Formula & Space group & Case & Theory & Remark & Result & experimental value \\
\hline
IrMn$_3$Ag$_2$ & Pm & -1% isotropic strain within the (001) plane & r2SCAN & - & total magnetic moment per atom 0.65 μB/atom & - \\
Cu$_2$In & I4/mmm & - & PBEsol & - & enthalpy of formation 0.03 eV/atom & Cu2In (η, P63/mmc): formation enthalpy = -24 kJ/mol, or -0.0829 eV/atom \\
HfNbS$_4$ & P$\bar{3}$m1 & cell parameters taken from HfNbSe$_4$ & LDA & - & calculated E$_g$ 0.00 eV & - \\
TiTaNbN$_3$ & P3m1 & under 3 GPa & LDA & - & calculated E$_g$ 0.00 eV & - \\
TaSSe & R3m & - & optB88-vdW & - & DOS near E$_F$ (about ±0.2 eV) 0.820 states/eV per atom; mean magnitude of the group velocity on the Fermi surface 2.501 10⁵ m/s & - \\
magnesium chloride & - & 2D sheet & LDA & without LO-TO splitting & ω$_{max}$(Γ) 407 cm-1 & - \\
Cd$_4$ZnO$_5$ & I4 & - & MACE-MPA-0 (machine-learned potential) & - & enthalpy of formation -1.19 eV/atom & - \\
ReMoSe4 & Cmm2 & - & RPA@r2SCAN & - & enthalpy of formation -0.45 eV/atom & - \\
Rh$_2$Al$_3$ & I4/mmm & - & LDA & doubtful: it includes the strain energy of another functional's geometry & enthalpy of formation -0.88 eV/atom & - \\
La3Ag2NiGa2Sn & Cm & - & MACE-MPA-0 (machine-learned potential) & - & bulk modulus B$_0$ 59 GPa & - \\
Na$_2$PtC$_6$N$_6$ & P$\bar{3}$1m & +1% isotropic strain within the (0001) plane & r2SCAN & doubtful & directional harmonic mean hole mass ⟨1/m$_h$*⟩⁻¹ 3.127 m_0 & - \\
Rb$_2$ScSbS$_4$ & P2/m & - & PBEsol & - & lowest optical phonon frequency at Γ (imaginary shown as negative) 60.23 cm-1; average high-frequency dielectric constant 7.379; long-wavelength index of refraction (isotropic average) 2.716 & - \\